PBEsol predicts that a neutral germanium vacancy in GeSiW in P4/nmm (supercell size: 24 atoms) has a mean outward shift of the defect site's first shell of neighbours of -0.055 Å and a largest shift of a host atom of 0.178 Å.